Crystal; Symmetry; Method; Adsorption energy of H by HSE06+D4 [eV]
Bi6MoO12 (11-20); R-3; the study of adsorption in HSE06+D4 (starting from r²SCAN's structures); -0.45